Computed values

Compound; Space group; Functional; Remark; Result
Cd2ScIn3O8; R-3m; CAM-B3LYP; doubtful: it includes the strain energy of another functional's geometry; E_mix (ref. CdIn2O4 and CdSc2O4, both Fd-3m) 14.84 meV/atom
orthorhombic RbSc2F7; No. 65; r2SCAN meta-GGA; doubtful; hole effective mass m_h* harmonically averaged over directions 4.572 m₀